Calculated properties

Compound; Space group; Case; Method; Density of states N(E) averaged over approximately EF ± 0.2 eV [states/eV per atom]
La3ZnIn2; P4/mmm; (110) surface, 8.0 Å film; r2SCAN+SOC; 1.178